DFT results

compound; space group; functional; remark; result
Heusler Au2ScAl; -; DFT (PBEsol); "not checked against measurements; the lattice has imaginary phonons at 295 K in one or more functionals"; squared intraband plasma frequency in energy units, ħ²ω_p² 37.8 eV²
tetragonal Ta2Be; No. 140; r²SCAN+SOC; not checked against measurements; "a-axis Drude plasma energy squared 15.3 eV²; (ħω_p,c)² 21.6 eV²"
4H-Ag; No. 194; r2SCAN meta-GGA; not checked against measurements; "a-axis Drude plasma energy squared 83.6 eV²; (ħω_p,c)² 85.0 eV²"
Li2MgIn; Fm-3m; DFT (PBEsol); not checked against measurements; squared intraband plasma frequency in energy units, ħ²ω_p² 43.9 eV²
tetragonal PtCd; No. 123; r2SCAN meta-GGA; not checked against measurements; "a-axis Drude plasma energy squared 45.3 eV²; (ħω_p,c)² 67.6 eV²"
half-Heusler MgNiSb; -; r2SCAN meta-GGA; not checked against measurements; squared intraband plasma frequency in energy units, ħ²ω_p² 34.7 eV²
cubic Au3Cd; No. 221; DFT (PBEsol); not checked against measurements; squared intraband plasma frequency in energy units, ħ²ω_p² 69.2 eV²
tetragonal ZrCo2Si2; No. 139; RPBE; not checked against measurements; "a-axis Drude plasma energy squared 12.7 eV²; (ħω_p,c)² 28.8 eV²"